Simulation summary

We ran r²SCAN+rVV10 on a surface Ir atom (bonded to 9 Ir, and to Cl of the adsorbate; 0.1 Å above the adsorbate-free surface's top heavy atom) beside intact adsorbed SiMe2Cl2 on bare Ir(111) surface (adsorbate coverage of 0.98 per nm²) (remark: at best metastable, as a reacted form is lower) and found that its shortest bond length Ir-Ir is 2.70 Å, its longest bond length Ir-Ir is 2.73 Å and its bond length Ir-Cl (to the adsorbate) is 2.62 Å.